DFT results

HSE06 gives SrAlGaTe4 in I222 (remark: doubtful: it includes the strain energy of another functional's geometry) an energy of mixing from SrAl2Te4 and SrGa2Te4 in the I422 structure of 0.772 meV/atom.